compound  symmetry  case  theory  remark  result  lab value
SSeW  P-3m1  2D form, 4 layers  HSE06@PBE  -  E_vac − E_CBM 3.3 eV  -
Hf2ZrCN2  P-3m1  neutral C vacancy, 24-atom cell, from the pure elements  revPBE  doubtful: it includes the strain energy of another functional's geometry  ΔEf 2.0 eV  -
6H-SZn  -  (10-10) facet, 4.4 Å film  HSE06@PBE  -  ionization potential 5.7 eV  SZn (phase not stated): ionisation energy = 7.5 eV (photothreshold)
Pb2SSe  R-3m  (11-20) facet, 8.5 Å film  PBE+rVV10L  doubtful: it includes the strain energy of another functional's geometry  γ_surf 0.4 J/m2  -
FeB-type SiTi  Pnma  (001) facet, 5.0 Å film  PBEsol  -  average nearest-neighbour interatomic distance 2.456 Å; film thickness t from the outermost nuclear positions 4.309 Å; smallest interatomic separation 2.373 Å  -
Mo3Se8W  Pmm2  -  optB88-vdW  -  calculated Eg 0.9 eV  -
In2MoO6  P42/mnm  (001) surface, 19.3 Å film  PBEsol  -  E_vac − E_CBM 3.7 eV  -
Ga3SbS4  I4/mmm  (100) surface, 8.2 Å film  PBE  doubtful  near-Fermi-level density of states (DOS, window half-width ≈ 0.2 eV) 0.395 states/eV per atom  -